Computed values

r²SCAN gives the (102) surface of CdBeS2 (space group I-42d) an ionization energy of 6.5 eV. r²SCAN gives the (30-1) surface of LuBO3 (space group C2/c) an ionization energy of 6.5 eV. r²SCAN predicts that the (100) surface of NaSrCaGeN3 (space group C2/c) has an ionization energy of 2.6 eV. r²SCAN predicts that the monoclinic Ac2Be2O5(11-1) surface (space group C2/c, #15) has an ionization energy of 4.6 eV. r²SCAN+rVV10 predicts that the orthorhombic Be3TeSe2(100) surface (space group Imm2, #44) has an ionization energy of 6.0 eV. r²SCAN gives the (110) surface of Al2GeSe (space group I-42d) an ionization energy of 5.2 eV. r²SCAN predicts that the (010) surface of RuSb2Te (space group P21/c) has an ionization energy of 4.8 eV. r²SCAN+rVV10 gives the stannite CCdTS(001) surface (space group I-42m, #121) an ionization energy of 5.2 eV.